Crystal	System	Functional	Remark	Result
amorphous form of In₂O₃	O atom (bonded to 3 In at 2.11 to 2.15 Å), defect-free, quenched sample 4	r²SCAN	such values missed their lab check; a learned potential made the glass	¹⁷O quadrupolar coupling constant C_Q 5.53 MHz; EFG tensor asymmetry 0.28
amorphous In-Zn-O with In:Zn = 1:2	O atom (bonded to 4 Zn; 3.53 Å from the defect) at an O vacancy holding two H (charge +2; as one H on metal and a hydroxyl; the missing O was bonded to 2 In and 2 Zn; nearest metals Zn at 1.9 Å, In at 2.0 Å, In at 2.3 Å, Zn at 3.0 Å and Zn at 3.5 Å)	r²SCAN	such values missed their lab check; a learned potential made the glass	¹⁷O quadrupolar coupling constant C_Q 0.88 MHz; EFG tensor asymmetry 0.87
amorphous phase of In-Ga-Zn-O with 1:1:2 cation stoichiometry	O atom (bonded to 1 In, 1 Ga and 1 Zn; 2.63 Å from the defect) at interstitial H (charge -1; as a hydroxyl; nearest metals Ga at 2.4 Å, In at 2.6 Å, Zn at 2.9 Å, Ga at 3.1 Å and Ga at 3.3 Å)	r²SCAN	such values missed their lab check; a learned potential made the glass; metals trap two of the electrons, and in HSE06 such forms are almost never as stable as charge +1; includes a lasting rearrangement of the glass	¹⁷O quadrupolar coupling constant C_Q 5.97 MHz; EFG tensor asymmetry 0.22
amorphous Ga-Zn oxide (Ga:Zn = 5:1)	O atom (neighbours Ga at 1.85 Å (which has 4 O), Ga at 1.88 Å (3 O), Zn at 2.18 Å (5 O); 2.71 Å from the defect) at an O vacancy (charge 0; the missing O was bonded to 3 Ga; nearest metals Ga at 1.5 Å, Ga at 1.9 Å, Ga at 2.5 Å, Ga at 3.1 Å and Ga at 3.5 Å)	LAK on r²SCAN geometries	such values missed their lab check; a learned potential made the glass; the sign means little, as η is near 1	¹⁷O quadrupolar coupling constant C_Q -3.53 MHz; EFG tensor asymmetry 0.99
amorphous phase of In-Ga-Zn-O with 4:2:3 cation stoichiometry	O atom (bonded to 3 In and 1 Zn at 2.06 to 2.20 Å), defect-free, quenched sample 5	r²SCAN	such values missed their lab check; a learned potential made the glass	¹⁷O quadrupolar coupling constant C_Q -1.05 MHz; EFG tensor asymmetry 0.35
amorphous In-Ga-Zn oxide (In:Ga:Zn = 1:3:6)	O atom (bonded to 4 Zn at 1.95 to 2.01 Å), defect-free, quenched sample 1	r²SCAN	such values missed their lab check; a learned potential made the glass	¹⁷O quadrupolar coupling constant C_Q 1.65 MHz; EFG tensor asymmetry 0.57
amorphous phase of In-Ga-Zn-O with 5:1:3 cation stoichiometry	O atom (bonded to 2 In, 1 Ga and 1 Zn; 3.22 Å from the defect) at an O vacancy (charge +2; the missing O was bonded to 2 In, 1 Ga and 1 Zn; nearest metals In at 2.3 Å, In at 2.3 Å, Zn at 2.5 Å, Ga at 2.9 Å and In at 3.3 Å)	r²SCAN	such values missed their lab check; a learned potential made the glass; the structure isn't a minimum in HSE06; includes a lasting rearrangement of the glass	¹⁷O quadrupolar coupling constant C_Q 2.70 MHz; EFG tensor asymmetry 0.68
amorphous In-Ga-Zn oxide (In:Ga:Zn = 1:2:1)	O atom (bonded to 1 In, 1 Ga and 2 Zn; 2.73 Å from the defect) at an O vacancy holding one H (charge -1; as H on metal; the missing O was bonded to 1 In, 2 Ga and 1 Zn; nearest metals Ga at 1.8 Å, In at 2.0 Å, In at 2.2 Å, Zn at 2.5 Å and In at 3.2 Å)	HSE06 on r²SCAN geometries	such values missed their lab check; a learned potential made the glass; the structure isn't a minimum in HSE06; metals trap two of the electrons, and in HSE06 such forms are almost never as stable as charge +1	¹⁷O quadrupolar coupling constant C_Q -2.22 MHz
amorphous In-Zn-O with In:Zn = 5:1	O atom (bonded to 4 In; 3.07 Å from the defect) at an O vacancy (charge +2; the missing O was bonded to 2 In and 1 Zn; nearest metals In at 1.9 Å, Zn at 2.0 Å, In at 2.2 Å, In at 3.0 Å and In at 3.2 Å)	HSE06 on r²SCAN geometries	such values missed their lab check; a learned potential made the glass; the structure isn't a minimum in HSE06	¹⁷O quadrupolar coupling constant C_Q 3.30 MHz
amorphous In-Zn oxide (In:Zn = 1:5)	O atom (bonded to 2 In and 2 Zn; 3.89 Å from the defect) at interstitial H (charge -1; as H on metal; nearest metals Zn at 1.6 Å, Zn at 1.7 Å, Zn at 2.7 Å, Zn at 2.8 Å and In at 2.8 Å)	r²SCAN	such values missed their lab check; a learned potential made the glass; usually not the lowest form at this charge	¹⁷O quadrupolar coupling constant C_Q 2.95 MHz; EFG tensor asymmetry 0.73
amorphous form of Ga₂O₃	O atom (bonded to 3 Ga; 2.82 Å from the defect) at an O vacancy holding one H (charge -1; as H on metal; the missing O was bonded to 4 Ga; nearest metals Ga at 1.2 Å, Ga at 1.5 Å, Ga at 3.2 Å, Ga at 3.4 Å and Ga at 3.4 Å)	r²SCAN	such values missed their lab check; a learned potential made the glass; metals trap two of the electrons, and in HSE06 such forms are almost never as stable as charge +1	¹⁷O quadrupolar coupling constant C_Q 5.66 MHz; EFG tensor asymmetry 0.28
amorphous In-Ga oxide (In:Ga = 1:5)	O atom (bonded to 3 Ga; 3.49 Å from the defect) at interstitial H (charge -1; as a hydroxyl; nearest metals Ga at 2.5 Å, In at 2.6 Å, Ga at 2.7 Å, Ga at 3.0 Å and Ga at 3.1 Å)	HSE06 on r²SCAN geometries	such values missed their lab check; a learned potential made the glass; metals trap two of the electrons, and in HSE06 such forms are almost never as stable as charge +1	¹⁷O quadrupolar coupling constant C_Q -5.28 MHz
amorphous In-Ga-Zn oxide (In:Ga:Zn = 10:1:1)	O atom (bonded to 3 In at 2.19 to 2.25 Å), defect-free, quenched sample 4	r²SCAN	such values missed their lab check; a learned potential made the glass	¹⁷O quadrupolar coupling constant C_Q 4.57 MHz; EFG tensor asymmetry 0.11
a-InGaZnO₄ at a low density of 5.24 g/cm³	O atom (bonded to 1 In, 1 Ga and 1 Zn; 2.94 Å from the defect) at an O vacancy holding one H (charge +1; as H on metal; the missing O was bonded to 1 In, 1 Ga and 1 Zn; nearest metals Zn at 1.9 Å, In at 2.2 Å, Zn at 2.7 Å, Ga at 2.9 Å and In at 3.2 Å)	HSE06 on r²SCAN geometries	such values missed their lab check; a learned potential made the glass	¹⁷O quadrupolar coupling constant C_Q 5.95 MHz
amorphous phase of In-Ga-Zn-O with 3:1:1 cation stoichiometry	O atom (bonded to 3 In and 1 Ga; 2.54 Å from the defect) at an O vacancy holding one H (charge +1; as H on metal; the missing O was bonded to 3 In and 1 Ga; nearest metals Ga at 2.0 Å, In at 2.3 Å, In at 2.4 Å, In at 2.5 Å and In at 2.9 Å)	r²SCAN	such values missed their lab check; a learned potential made the glass	¹⁷O quadrupolar coupling constant C_Q -1.73 MHz; EFG tensor asymmetry 0.66
amorphous phase of In-Ga-Zn-O with 1:3:2 cation stoichiometry	O atom (bonded to 3 In and 1 Zn; 3.88 Å from the defect) at interstitial H (charge -1; as H on metal; nearest metals In at 1.8 Å, Zn at 2.2 Å, Zn at 2.9 Å, Zn at 2.9 Å and Ga at 3.1 Å)	HSE06 on r²SCAN geometries	such values missed their lab check; a learned potential made the glass; usually not the lowest form at this charge; includes a lasting rearrangement of the glass	¹⁷O quadrupolar coupling constant C_Q -2.41 MHz
amorphous phase of In-Ga-Zn-O with 5:1:6 cation stoichiometry	O atom (bonded to 1 In and 3 Zn; 3.45 Å from the defect) at an O vacancy (charge 0; the missing O was bonded to 2 In, 1 Ga and 1 Zn; nearest metals Ga at 1.6 Å, In at 1.8 Å, Zn at 2.3 Å, In at 2.7 Å and In at 3.5 Å)	r²SCAN	such values missed their lab check; a learned potential made the glass	¹⁷O quadrupolar coupling constant C_Q -1.10 MHz; EFG tensor asymmetry 0.78
amorphous phase of In-Ga-Zn-O with 2:2:1 cation stoichiometry	O atom (bonded to 1 In, 1 Ga and 2 Zn at 1.91 to 2.29 Å), defect-free, quenched sample 4	r²SCAN with semicore states	such values missed their lab check; a learned potential made the glass	¹⁷O quadrupolar coupling constant C_Q -3.49 MHz
amorphous Ga-Zn oxide (Ga:Zn = 2:1)	O atom (bonded to 1 Ga and 2 Zn at 1.82 to 1.97 Å), defect-free, quenched sample 1	LAK on r²SCAN geometries	such values missed their lab check; a learned potential made the glass; the sign means little, as η is near 1	¹⁷O quadrupolar coupling constant C_Q -3.50 MHz
amorphous In-Zn oxide (In:Zn = 2:1)	O atom (bonded to 3 In; to 4 In without the defect; 2.43 Å from the defect) at an O vacancy (charge +2; the missing O was bonded to 3 In; nearest metals In at 2.2 Å, In at 2.2 Å, In at 2.8 Å, In at 3.3 Å and In at 3.6 Å)	LAK on r²SCAN geometries	such values missed their lab check; a learned potential made the glass; includes a lasting rearrangement of the glass; the sign means little, as η is near 1	¹⁷O quadrupolar coupling constant C_Q -4.56 MHz
amorphous In-Ga-Zn oxide (In:Ga:Zn = 4:1:1)	O atom (bonded to 1 In, 1 Ga and 1 Zn; 2.99 Å from the defect) at interstitial H (charge -1; as a hydroxyl; nearest metals In at 2.4 Å, Zn at 2.6 Å, In at 2.8 Å, In at 2.8 Å and In at 3.1 Å)	r²SCAN	such values missed their lab check; a learned potential made the glass; metals trap two of the electrons, and in HSE06 such forms are almost never as stable as charge +1; includes a lasting rearrangement of the glass	¹⁷O quadrupolar coupling constant C_Q 4.13 MHz; EFG tensor asymmetry 0.55
amorphous phase of In-Ga-Zn-O with 1:1:4 cation stoichiometry	O atom (bonded to 1 In and 3 Zn; 3.10 Å from the defect) at an O vacancy holding two H (charge 0; as two H on metals; the missing O was bonded to 4 Zn; nearest metals Zn at 1.9 Å, Zn at 2.0 Å, Zn at 2.1 Å, Zn at 2.1 Å and Zn at 3.7 Å)	HSE06 on r²SCAN geometries	such values missed their lab check; a learned potential made the glass; includes a lasting rearrangement of the glass	¹⁷O quadrupolar coupling constant C_Q -2.65 MHz
amorphous In-Ga oxide (In:Ga = 3:1)	O atom (bonded to 2 In and 1 Ga; 2.66 Å from the defect) at an O vacancy holding two H (charge +2; as one H on metal and a hydroxyl; the missing O was bonded to 2 In and 2 Ga; nearest metals Ga at 2.0 Å, In at 2.2 Å, Ga at 2.2 Å, In at 2.7 Å and Ga at 3.4 Å)	HSE06 on r²SCAN geometries	such values missed their lab check; a learned potential made the glass	¹⁷O quadrupolar coupling constant C_Q 4.09 MHz
amorphous In-Zn-O with In:Zn = 1:3	O atom (bonded to 2 In and 2 Zn; 2.89 Å from the defect) at an O vacancy holding one H (charge -1; as H on metal; the missing O was bonded to 2 In and 2 Zn; nearest metals Zn at 1.8 Å, In at 2.0 Å, In at 2.3 Å, Zn at 2.4 Å and Zn at 3.3 Å)	HSE06 on r²SCAN geometries	such values missed their lab check; a learned potential made the glass; it may ionize in a larger cell; metals trap two of the electrons, and in HSE06 such forms are almost never as stable as charge +1	¹⁷O quadrupolar coupling constant C_Q 2.28 MHz